Pd6Mg2Pr3 (Im-3m, no. 229)
functional: r2SCAN meta-GGA
volume per atom: 21.0 A^3/atom